Computed values

With SevenNet-0 (machine-learned potential), we obtain for PdGaCu2Zr8 [P422, no. 89] a compression modulus of 125 GPa. With optB86b-vdW, we obtain for Si-site Zn in Ni2ZrSi2 [I4/mmm, no. 139] (1 out of 10) (remark: doubtful: it includes the strain energy of another functional's geometry) a substitutional energy of 1.60 eV. Calculations on a neutral Nb-on-Mo antisite (site 3 of 3) in Nb6Mo5Pt [C2/m] (24-atom cell, from the pure elements) with DFT-PBEsol yield an E_form of 0.10 eV. With hybrid DFT (HSE06), we obtain for the neutral Au vacancy (next to 10 Au and 2 Pt) in Au3Pt [Pmmm, no. 47] (simulation box of 32 atoms) a density of states N(E) averaged over approximately EF ± 0.4 eV of 0.303 states/eV per atom. With PBEsol+SOC, we obtain for the AlRhFeHf (110) surface [F-43m, no. 216] (d_slab = 4.3 Å) a surface energy per unit area of 2.23 J/m². With DFT (LDA), we obtain for the (110) surface of NbIr8 [I4/mmm] (17.4 Å film) a vacuum work function of 5.23 eV. Calculations on HfZrTa2Si2 [I4mm] with DFT (r2SCAN) yield a density of states N(E) averaged over approximately EF ± 0.2 eV of 0.436 states/eV per atom. With HSE12s, we obtain for Co2Ti2ZrSi3 [Cmcm, no. 63] a calculated electronic band gap of 0.00 eV.